compound	space group	functional	remark	formation enthalpy [eV/atom]
W₃VS₄Te₄	Pm	r2SCAN meta-GGA	doubtful: it includes the strain energy of another functional's geometry	-0.5